Compound  Space group  System  Method  Remark  Result  expt.
α-PbO2-type titania  -  [001], [100] shear strain component = +5.4%  DFT (r2SCAN)  -  minimum optical phonon frequency ω_min at the Γ point (imaginary modes negative) 143.2 cm-1; average ε_∞ 6.716; isotropically averaged refractive index n(λ → ∞) 2.592  unstrained TiO2 (phase not stated): refractive index = 2.7 (at 632 nm, 298 K); unstrained TiO2 (rutile, P42/mnm): electronic permittivity = 7.37 (weighted mean over directions)
Mg6GaAl  Amm2  -  PET-OMAD-S (machine-learned potential)  -  ΔE_f -0.01 eV atom⁻¹  -
Ag2CdS3SeSn  Pm  -  DFT (r2SCAN)  -  mean nearest-neighbour (NN) distance of sulfur for a coordination number of 4 2.557 Å; mean nearest-neighbour (NN) distance of selenium for a coordination number of 4 2.581 Å  -
Mo2Ni6Ru3W  C2/m  -3.6% biaxial strain in (001), no Poisson relaxation  DFT (PBEsol)  without LO-TO splitting  highest optical phonon frequency at Γ 315 cm-1  -
B4Co2Mo  Immm  -  hybrid DFT (HSE06)  -  density of electronic states g(E) within roughly 0.2 eV on either side of the Fermi level 0.185 states/eV per atom  -
Ba2CaRuSe6  I4/m  -  DFT (PBEsol)  -  ΔE_f -1.12 eV atom⁻¹  -
Al2As2InP  Imm2  at 2 gigapascals  DSH  -  calculated direct gap E_g,dir 2.618 eV  -
BLaRu2Si2  P4/mmm  using the LaRu2Al2B cell parameters  HISS  -  calculated bandgap energy 0.00 eV  -